Computed values

TlSc4Se3 (space group R-3m) / r2SCAN / shear modulus 38 GPa / Young's modulus 99 GPa
MgAl2GeN4 (space group I-42m) / PBEsol / shear modulus 99 GPa / Young's modulus 250 GPa